Calculated properties

Calculations on SnGeSi2O8 in P3 with LDA yield a mean electron effective mass of 0.79 m_e. With PBE+D3(BJ), we obtain for HfPt2SSe5 in Cm a lattice constant a of 18.47 Å, a lattice constant b of 3.703 Å, a lattice constant c of 5.633 Å, a density of 8.588 g/cm³, a mean distance to the nearest neighbour of 2.515 Å and a β of the conventional cell of 91.76 °. Calculations on the (11-20) surface of BaAg2S2 in P-3m1 (6.5 Å film) with GGA-PBE (remark: doubtful: it includes the strain energy of another functional's geometry) yield a surface energy of 0.48 J/m2. Calculations on a neutral Al vacancy in zinc-blende AlP in F-43m (54-atom cell) with HSE (remark: doubtful: differences from other cells or methods may come from unequal k-meshes, smearings or other settings) yield a computed widest gap near the Fermi level of 1.032 eV, a computed gap between filled and empty levels of 1.032 eV, a net spin moment of the cell of 3 μB and a largest spin moment on one atom of 0.301 μB. Measurements on undoped AlP (zincblende, F-43m) find a band gap of 2.45 eV (298 K, indirect). With r²SCAN, we obtain for the point defect Ag_{Y}^× in MgYAg in P31m (27-atom cell) a mean outward shift of the defect site's first shell of neighbours of -0.095 Å and a largest shift of a host atom of 0.240 Å. With GGA-PBE, we obtain for SnSTe in F-43m a computed band gap of 0.00 eV. Calculations on β-Ga2Se3 in Cc with GGA-PBE yield a computed band gap of 1.15 eV. Measurements on Ga2Se3 (Cc) find a band gap of 2.04 eV (β, 77 K, indirect, electroabsorption). With GGA-PBEsol, we obtain for ThCr2Si2-type SrCo2P2(101) surface (3.5 Å film) a mean distance to the nearest neighbour of 2.315 Å, a distance between the film's outermost nuclei of 2.412 Å and a shortest distance between two atoms of 2.127 Å. Calculations on Hf2Nb4B5 in C2 with GGA-PBE yield a density of 8.551 g/cm³, a mean distance to the nearest neighbour of 2.281 Å, a lattice constant a of 5.712 Å, a lattice constant b of 9.877 Å, a lattice constant c of 5.742 Å and a β of the conventional cell of 110.2 °. Calculations on the point defect Br_{Te} (site 2 of 2) in Mg4S3Te in Pm (1 in 4) with GGA-PBE yield a net spin moment of the cell of 0.999 μB and a largest spin moment on one atom of 0.278 μB. With PET-OMat-S+D3(BJ) (machine-learned potential), we obtain for InGaSbAs(11-20) surface in R3m (4.3 Å film) a surface energy of 0.57 J/m2. With GGA-PBEsol, we obtain for InAlO3(10-10) surface in P63/mmc (5.6 Å film) an ionization energy of 6.07 eV. Calculations on an ultrathin sheet of HfZrP2Cl2 in Pm (2 layers) with r²SCAN+rVV10 (remark: doubtful) yield an electron affinity of 5.57 eV. With rVV10, we obtain for SiGe7 in R3 (remark: doubtful: it includes the strain energy of another functional's geometry) an energy of mixing from Si and Ge in the Ia-3 structure of 16.17 meV/atom. Calculations on Te substituting for Br in a sheet of TiBr3 (4.17% Te) with GGA-PBE yield a work function of 4.96 eV. With WC, we obtain for CaMgRb2F6 in Fm-3m (remark: doubtful: it includes the strain energy of another functional's geometry) an energy of mixing from MgRbF3 and CaRbF3 in the Pm-3m structure of -9.450 meV/atom. Calculations on Ru2ZnSi in P4/mmm with PET-OMAD-S (machine-learned potential) (remark: without LO-TO splitting) yield a highest zone-center phonon frequency of 327 cm-1. With r²SCAN, we obtain for Zn substituting for Pt in Pt in Fm-3m (1 in 27) a lattice constant a of 3.938 Å, a mean distance from the doped site to its 12 nearest neighbours of 2.752 Å and a change in volume per atom of -0.460 %. With r²SCAN, we obtain for Sn2GeSi in R3m (remark: doubtful: it includes the strain energy of another functional's geometry) a formation energy of 0.20 eV/atom. With MACE-MPA-0 (machine-learned potential), we obtain for zinc tungsten oxide(001) surface in P2/c (7.5 Å film) a surface energy of 1.01 J/m2. With HSE06@PBE, we obtain for GaAl4As5(100) surface in Imm2 (8.0 Å film) a computed band gap of 1.77 eV. Calculations on the point defect C_{i}^× in Zr6CN5 in P-3m1 (36-atom cell, from the pure elements) with PET-MAD-S 1.6 (machine-learned potential) yield a formation energy of 3.62 eV. With LDA, we obtain for the point defect P_{Se} in a sheet of niobium(IV) selenide (under +0.5% of biaxial strain in its plane, 12.5% P) a work function of 5.30 eV. With PBE+D3(BJ), we obtain for a neutral Mo vacancy in NbMoS4 in P-6m2 (24-atom cell, from the pure elements) a formation energy of 6.87 eV.